DFT results

monoclinic CaMo2O5 (P2_1/m), under biaxial strain of -1.5% in the (100) plane | PBEsol (remark: doubtful: it relaxed to a cell whose proportions differ from the given one's by over 8%; without LO-TO splitting) | highest phonon wavenumber at q = 0 (without LO–TO splitting) 842 1/cm
tetragonal AuCu2Zn (P4/mmm) | PET-OMat-S (machine-learned potential) (remark: without LO-TO splitting) | highest phonon wavenumber at q = 0 (without LO–TO splitting) 194 1/cm
gamma′-TiNi3 | HSE12s (remark: without LO-TO splitting) | highest phonon wavenumber at q = 0 (without LO–TO splitting) 277 1/cm
orthorhombic Zr2TaSn (Cmcm) | HSE06 (remark: without LO-TO splitting) | highest phonon wavenumber at q = 0 (without LO–TO splitting) 233 1/cm
tetragonal ScTi2TaO8 (I-4m2) | PBEsol (remark: without LO-TO splitting) | highest phonon wavenumber at q = 0 (without LO–TO splitting) 934 1/cm
Sn3SiO8 (Cmmm) | PBEsol (remark: without LO-TO splitting) | highest phonon wavenumber at q = 0 (without LO–TO splitting) 781 1/cm
tetragonal TiAg (P4/mmm) | PET-MAD-S 1.6 (machine-learned potential) (remark: without LO-TO splitting) | highest phonon wavenumber at q = 0 (without LO–TO splitting) 216 1/cm
rhombohedral LuGaO3 (R-3c) | PBEsol (remark: without LO-TO splitting) | highest phonon wavenumber at q = 0 (without LO–TO splitting) 706 1/cm
tetragonal HfZr2Ru3 (P4/mmm), uniaxial strain ∥ [001]: -4.5%, transverse dimensions constant | r2SCAN (remark: without LO-TO splitting) | highest phonon wavenumber at q = 0 (without LO–TO splitting) 288 1/cm
tetragonal CoNiSn4 (P4/mmm) | PBEsol (remark: without LO-TO splitting) | highest phonon wavenumber at q = 0 (without LO–TO splitting) 201 1/cm
MnGaO3 (P63/mmc) | PBEsol (remark: without LO-TO splitting) | highest phonon wavenumber at q = 0 (without LO–TO splitting) 652 1/cm
tetragonal HfIr4Al3 (P4/mmm) | PET-OMat-S (machine-learned potential) (remark: without LO-TO splitting) | highest phonon wavenumber at q = 0 (without LO–TO splitting) 372 1/cm
tetragonal ZrNbAs (I4/mmm), (001)-plane biaxial strain: +1.6%, cell clamped out of plane | HISS (remark: without LO-TO splitting) | highest phonon wavenumber at q = 0 (without LO–TO splitting) 283 1/cm
monoclinic Sb2AsS2 (C2/m), pressurized to 3 GPa | rVV10 (remark: without LO-TO splitting) | highest phonon wavenumber at q = 0 (without LO–TO splitting) 302 1/cm
rhombohedral In2Ga3P4Sb (R3m) | PBEsol (remark: without LO-TO splitting) | highest phonon wavenumber at q = 0 (without LO–TO splitting) 360 1/cm
trigonal LaSc2NO2 (P-3m1) | MACE-MPA-0 (machine-learned potential) (remark: without LO-TO splitting) | highest phonon wavenumber at q = 0 (without LO–TO splitting) 481 1/cm